DFT results

BaRh2S6 (space group P-31m) | r²SCAN+SOC | formation energy per atom: -0.61 eV per atom
Pd5Co2Sn (space group I4/mmm) | MACE-MPA-0 (machine-learned potential) | G_H: 55.96 GPa | aggregate Young's modulus Y (VRH): 149.8 GPa | stiffness matrix element C11: 208.8 GPa | stiffness matrix element C12: 130.2 GPa | stiffness matrix element C13: 129.7 GPa | stiffness matrix element C33: 192.1 GPa
HgMg2S2Te (space group P3m1) | DFT (r2SCAN) | theoretical density: 4.542 g cm⁻³ | average nearest-neighbour interatomic distance: 2.529 Å | unit-cell parameter a: 4.236 Å | cell parameter along the c axis: 20.75 Å | mean bond length between the Mg site and its 4 nearest neighbours: 2.564 Å
C7H5Cl2NO2 (space group P-1) | r²SCAN+D3(BJ) | V/N: 11.3 A^3/atom
ScPt6Ga (space group P4/mmm) | DFT (PBEsol) | electronic DOS in a window of about ±0.2 eV centered on the Fermi energy: 0.639 states/eV per atom | G_H: 88.96 GPa | aggregate Young's modulus Y (VRH): 237.3 GPa | stiffness matrix element C11: 321.3 GPa | stiffness matrix element C12: 194.0 GPa | stiffness matrix element C13: 195.7 GPa
Sc2HfZr2Co2 (space group P1), +1% uniaxial strain along [100] | DFT (PBEsol) | theoretical E_g: 0.00 eV
HfNb2WC3 (space group R3m), at 3 GPa | DFT (r2SCAN) | electronic DOS in a window of about ±0.2 eV centered on the Fermi energy: 0.349 states/eV per atom
aluminium monoxide (AlO) (space group Imm2) | hybrid DFT (HSE06) | incompressibility: 114 GPa
sodium hexafluorotitanate (Na2TiF6) (space group P-31m) | PET-MAD-S 1.6 (machine-learned potential) (remark: without LO-TO splitting) | ω_max(Γ): 586 1/cm
Sc2TaC2 (space group C2/c) | WC | electronic DOS in a window of about ±0.2 eV centered on the Fermi energy: 0.432 states/eV per atom
CsCl-type TiCo | SCAN | electronic DOS in a window of about ±0.2 eV centered on the Fermi energy: 0.541 states/eV per atom | mean carrier speed at the Fermi energy: 4.453 10⁵ m/s | spin polarization near the Fermi level: 57.52 % | max. atomic spin moment m_s: 1.380 μB
Au5Sn (space group P2/m) | hybrid DFT (HSE06) (remark: doubtful) | incompressibility: 121 GPa